Simulation summary

r2SCAN+D3(BJ) gives Cu$_{4}$Sb$_{4}$Se$_{3}$STe$_{4}$ (space group Pm, no. 6) a shortest Te–neighbor distance in the first coordination shell of 2.578 Å and a longest Te–neighbour distance in the first coordination sphere of 2.637 Å.
DFT-HSE06 gives Ga2S2Te (space group I41md) (+1% uniaxial strain along [100]) a calculated bandgap energy of 3.07 eV.
N12 gives C$_{14}$H$_{14}$N$_{4}$O$_{6}$ (space group P$\bar{1}$, no. 2) (remark: doubtful: it includes the strain energy of another functional's geometry) a formation energy from the elements of -0.43 eV per atom.
DFT-PBEsol gives Ba$_{2}$PtCuSb$_{2}$ (space group P$\bar{6}$m2, no. 187) an average volume per atom of 28.7 Å³ per atom.
HSE06+D3(BJ) gives C$_{6}$N$_{6}$O$_{3}$ (space group P2$_{1}$, no. 4) a calculated bandgap energy of 3.78 eV.
DFT-HSE06 predicts that Ca$_{2}$BiNbO$_{6}$ (space group C2/m, no. 12) (uniaxial ε_[010] = -3%, ε$_{⊥}$ = 0) has a nearest-neighbor distance averaged over all atoms of 2.071 Å, a shortest Ca–neighbor distance in the first coordination shell of 2.313 Å and a longest Ca–neighbour distance in the first coordination sphere of 2.404 Å.
DFT-r2SCAN predicts that Ag$_{2}$SiSeTe$_{2}$ (space group Cmc2$_{1}$, no. 36) (ε$_{biax}$ = +1.6% in the (100) plane, all other strains zero) has an electron band mass of 0.12 m_0.
DFT-r2SCAN gives Sc$_{5}$RhNi$_{4}$ (space group P4/mmm, no. 123) an average volume per atom of 15.8 Å³ per atom.
SevenNet-l3i5 (machine-learned potential) gives Cs$_{2}$TeO$_{2}$F$_{4}$ (space group I4/mmm, no. 139) an average volume per atom of 23.0 Å³ per atom.
WC gives BaFCl (space group P4/nmm, no. 129) a calculated lowest direct bandgap of 5.221 eV.
DFT-r2SCAN gives La$_{4}$SbTe$_{3}$ (space group Cmmm, no. 65) (constrained to the La$_{4}$AsTe$_{3}$ lattice) a nearest-neighbor distance averaged over all atoms of 3.195 Å and an average Sb-site bond length (6 nearest neighbors) of 3.177 Å.
HSE06@PBE predicts that KLiSn$_{4}$I$_{10}$ (space group I422, no. 97) has a calculated bandgap energy of 2.11 eV.
DFT-PBEsol gives Ta7Ni (space group I4/mmm) a calculated bandgap energy of 0.00 eV.
DFT (LDA) predicts that FeCdGa5 (space group Ama2) (on the lattice of FeAl5Cd) has a calculated bandgap energy of 0.00 eV.
DFT-HSE06 predicts that CrSO4 (space group C2/c) has an onset energy of strong light absorption (abs. coeff. 10/μm) of 5.334 eV, a reflectivity R(λ = 589 nm) of 5.923 %, a refractive index at 589 nm of 1.643, an extinction coefficient k at 589 nm of 0.000, a refractive index at 193 nm of 1.731 and an extinction coefficient k at 193 nm of 0.000.
DFT-r2SCAN gives BaPbSn$_{2}$O$_{6}$ (space group P4/mmm, no. 123) a calculated density of 8.118 g/cm^3, a nearest-neighbor distance averaged over all atoms of 2.219 Å, a lattice parameter a of 4.110 Å, a length of lattice vector c of 8.211 Å and an average Pb-site bond length (12 nearest neighbors) of 2.895 Å.